First-principles data

At the DFT-LDA level, perovskite SrTiO3:Ba (1 Ba_Sr per 4 f.u.) ((001) film biaxially strained by +2%, Pm structure, pseudo-cubic cell with a ≤ b) (remark: not checked against measurements; functionals give different space groups; for one orientation of the dopants) shows a cell parameter a of 3.957 Å, a cell length b of 3.957 Å, a lattice parameter c of 3.824 Å, a volume per formula unit of 59.87 Å3 and an average cation–anion–cation bond angle between linked octahedra of 171.5 deg.
According to DFT-LDA, a SrTiO3–CaTiO3 perovskite superlattice with (110) orientation (1/1 cation-layer repeat, stress σ = 0, SG P42mc, axes apc ≤ bpc) (remark: not checked against measurements) has a cell parameter a of 3.804 Å, a cell length b of 3.804 Å, a lattice parameter c of 3.851 Å, a volume per formula unit of 55.72 Å3 and an average cation–anion–cation bond angle between linked octahedra of 158.5 deg.
According to r²SCAN+rVV10, the 180° DW on (10-10) in wurtzite-type Al0.833Mg0.083Zr0.083N (zigzag inversion domain boundary (IDB*), single random configuration of 216 sites) has a single-domain lattice parameter a of 3.174 Å and a c-axis lattice parameter (single domain) of 5.006 Å.
At the hybrid DFT (HSE06) level, polar orthorhombic (Pca21) Hf0.5Zr0.5O2 with Si on 3.12% of the cation sites and uncompensated vacancies on 3.12% of the O sites (stress-free, one quasi-random Zr16Hf15SiO62 cell) (remark: not checked against measurements) shows a unit-cell parameter a of 5.259 Å, a b-axis length of 5.028 Å and a lattice constant c of 5.076 Å.
According to DFT-LDA, B-doped rocksalt AlN with 4.17% of the cation sites substituted (no applied stress, one SQS realization with cell contents Al46B2N48) (remark: not checked against measurements) has a unit-cell parameter a of 4.014 Å.
At the r²SCAN+rVV10 level, wurtzite-type Al0.67Sc0.33N with zinc substituted on 2.08% and hafnium on 2.08% of the cation sites (no applied stress, one SQS realization with cell contents Al30Sc16HfZnN48) (remark: not checked against measurements) shows a unit-cell parameter a of 3.277 Å and a lattice constant c of 4.996 Å.
In the lab, Pd2Ge (P-62m) shows a = 6.673, c = 3.386 Å (Fe2P type). According to DFT (r2SCAN), hexagonal Pd2Ge has an a-axis lattice constant of 6.681 Å and a lattice parameter c of 3.502 Å.
At the DFT (r2SCAN) level, rock salt Ga0.75Sc0.25N with Gd on 12.5% of the cation sites (stress-free, one quasi-random Ga30Sc12Gd6N48 cell) (remark: not checked against measurements) shows a unit-cell parameter a of 4.471 Å.
At the DFT (PBEsol) level, layered hexagonal phase of GaN with a boron cation fraction of 8.33%, constrained to stay flat (epitaxial constraint: wurtzite-phase (0001), biaxial strain +3%, single quasirandom configuration, Ga44B4N48) (remark: not checked against measurements) shows a unit-cell parameter a of 3.224 Å and a lattice constant c of 4.921 Å.
According to DFT (PBEsol), wurtzite-type ZnO with cadmium substituted on 41.7% of the cation sites (no applied stress, one SQS realization with cell contents Zn28Cd20O48) (remark: not checked against measurements) has a unit-cell parameter a of 3.379 Å and a lattice constant c of 5.415 Å.
According to hybrid DFT (HSE06), wurtzite Al0.67Sc0.33N carrying Mg on the cation sublattice at 8.33% site occupancy and O on the anion sublattice at 8.33% site occupancy (no applied stress, one SQS realization with cell contents Al28Sc16Mg4N44O4) (remark: not checked against measurements) has a unit-cell parameter a of 3.293 Å and a lattice constant c of 4.946 Å.
According to r²SCAN+rVV10, rutile-phase TiO2 containing 1 Zn and 2 Sb in place of Ti atoms per 8 formula units (lowest-energy ordering found, stress-free Imm2 structure, ideal rutile setting with a ≤ b) (remark: not checked against measurements) has a cell parameter a of 4.620 Å, a cell length b of 4.620 Å, a lattice parameter c of 3.021 Å, a volume per formula unit of 32.23 Å3 and a max. cell-angle deviation from 90° of 0.3 deg.
At the DFT (PBEsol) level, AlN:Ca,Zr (25 and 25 cat%, respectively), layered hexagonal structure with the layers fixed flat (no applied stress, one SQS realization with cell contents Al24Ca12Zr12N48) (remark: not checked against measurements) shows a unit-cell parameter a of 3.587 Å and a lattice constant c of 4.492 Å.
At the DFT (r2SCAN) level, wurtzite GaN with Zn on 2.08% of the cation sites and O on 2.08% of the anion sites (stress-free, one quasi-random Ga47ZnN47O cell) (remark: not checked against measurements) shows a unit-cell parameter a of 3.185 Å and a lattice constant c of 5.187 Å.
According to r²SCAN+rVV10, Al-doped rutile TiO2 with 2 Al replacing Ti and 2 interstitial Li per 8 formula units (lowest-energy config. found, stress = 0, SG C2, ideal rutile axes, a ≤ b) (remark: not checked against measurements) has a cell parameter a of 4.601 Å, a cell length b of 4.728 Å, a lattice parameter c of 2.889 Å, a volume per formula unit of 31.42 Å3 and a max. cell-angle deviation from 90° of 0.7 deg.
According to DFT-LDA, K-doped polar orthorhombic ZrO2 (Pca2₁) with K on 6.25% of cation sites and charge-compensating vacancies on 4.69% of O sites (no applied stress, one SQS realization with cell contents Zr30K2O61) (remark: not checked against measurements; a more distorted form of the stress-free polar phase is lower) has a unit-cell parameter a of 5.230 Å, a b-axis length of 5.000 Å and a lattice constant c of 5.085 Å.
According to hybrid DFT (HSE06), HfO2:Ti (Pca2₁, Ti on 18.8% of cation sites) (no applied stress, one SQS realization with cell contents Hf26Ti6O64) (remark: not checked against measurements) has a unit-cell parameter a of 5.310 Å, a b-axis length of 4.973 Å and a lattice constant c of 5.036 Å.
Experimentally, Ti2N (P42/mnm) has a = 4.945, c = 3.034 Å (rutile). At the DFT (r2SCAN) level, anti-rutile dititanium nitride shows an a-axis lattice constant of 4.9349 Å and a lattice parameter c of 3.0228 Å.
Experiment gives YNi2Ge2 (I4/mmm) a = 4.042, c = 9.776 Å (ThCr2Si2 type). At the DFT (r2SCAN) level, YNi2Ge2 (I4/mmm) shows an a-axis lattice constant of 4.0383 Å and a lattice parameter c of 9.7522 Å.
According to r²SCAN+rVV10, rutile-structured TiO2 with Ti-site Ge substitution (1 in 8 f.u.) ((110)-oriented film under 0% epitaxial strain, C2/m symmetry, axes of the ideal rutile cell, a ≤ b) (remark: not checked against measurements; for one orientation of the dopants) has a cell parameter a of 4.564 Å, a cell length b of 4.564 Å, a lattice parameter c of 2.945 Å, a volume per formula unit of 30.67 Å3 and a max. cell-angle deviation from 90° of 0.2 deg.
At the r²SCAN+rVV10 level, layered hexagonal phase of Al0.75Sc0.25N with an yttrium cation fraction of 16.7%, constrained to stay flat (epitaxial constraint: wurtzite-phase (0001), biaxial strain -3%, single quasirandom configuration, Al28Sc12Y8N48) (remark: not checked against measurements) shows a unit-cell parameter a of 3.251 Å and a lattice constant c of 4.755 Å.
At the r²SCAN+rVV10 level, wurtzite AlN with Nd on 8.33% of the cation sites (stress-free, one quasi-random Al44Nd4N48 cell) (remark: not checked against measurements) shows a unit-cell parameter a of 3.175 Å and a lattice constant c of 5.058 Å.
According to DFT (r2SCAN), Y2Ni2Sn (Immm, No. 71) (lattice parameters a < b < c) has an a-axis lattice constant of 4.259 Å, a b-axis length of 5.597 Å and a lattice parameter c of 8.327 Å.
According to DFT (r2SCAN), wurtzite-type AlN with lithium substituted on 4.17% and titanium on 8.33% of the cation sites (no applied stress, one SQS realization with cell contents Al42Ti4Li2N48) (remark: not checked against measurements) has a unit-cell parameter a of 3.132 Å and a lattice constant c of 4.983 Å.